{"compound": "CsKSn4Cl10", "space_group": "I422", "method": "DFT-PBE", "m_h* (harmonic average over directions) [mₑ]": 1.975, "frequency of the highest optical mode at Γ in the computed cell [cm⁻¹]": 247.4}
{"compound": "monoclinic Nb5TaCN2", "space_group": "Cm, No. 8", "method": "DFT-r2SCAN", "formation energy [eV/atom]": -0.94}